indium zinc oxide (amorphous, 1 In per 3 Zn), O atom (neighbours Zn at 1.91 Å (which has 4 O), Zn at 1.93 Å (4 O), Zn at 1.93 Å (4 O), Zn at 2.46 Å (5 O); 3.02 Å from the defect) at interstitial H (charge -1; as H on metal; nearest metals Zn at 1.6 Å, Zn at 1.7 Å, Zn at 2.8 Å, Zn at 3.1 Å and Zn at 3.2 Å) by LAK ΔSCF on r²SCAN geometries (remark: not checked against measurements; a learned potential made the glass; usually not the lowest form at this charge; includes a lasting rearrangement of the glass; without the cell's charged background, about 0.2 eV higher per unit of positive charge) => XPS chemical shift ΔE$_{b}$ of the O 1s level relative to its mean in the defect-free film -0.29 eV